Calculated properties

* MgVO3 (space group Cmcm), under biaxial strain of -0.8% in the (100) plane: HISS (remark: without LO-TO splitting) highest Γ-point phonon frequency 1059 cm^-1
* Lu2Mn3NiSn4 (space group C222), using the Lu2Mn3NiGe4 cell parameters: DFT-PBEsol lowest zone-centre optic mode frequency (negative when imaginary) -59.44 cm^-1
* Mo2NbIr (space group P42/mmc): DFT-PBEsol bulk modulus 281 GPa
* InGaAs2O8 (space group Immm): MACE-MPA-0 (machine-learned potential) formation energy per atom -1.49 eV/atom
* CdZnHg2Se3Te (space group Cm): PET-OMAD-S (machine-learned potential) polycrystalline transverse sound velocity 1.520 km s⁻¹, ΘD (elastic) 166.9 K
* Ga4C3 (space group R-3m): r2SCAN+D3(BJ)-ATM volume per atom 12.2 Å³/atom
* CoRh2Pd (space group I-4m2): DFT (r2SCAN) formation energy per atom 0.06 eV/atom
* In4AlP2As3 (space group R3m): DFT (r2SCAN) electron effective mass 0.06 m_e
* dinickel boride (Ni2B) (space group C2/m): optB86b-vdW+SOC electronic DOS in a window of about ±0.2 eV centered on the Fermi energy 0.463 states/eV per atom
* CdHgZn4Te6 (space group P3m1): DFT (r2SCAN) lowest zone-centre optic mode frequency (negative when imaginary) 18.42 cm^-1
* Cd3Zn2STe4 (space group Cm): optB88-vdW volume per atom 31.6 Å³/atom
* YCu2Ga2 (space group I4/mmm), using the YZn2Ga2 cell parameters: N12 calculated bandgap 0.00 eV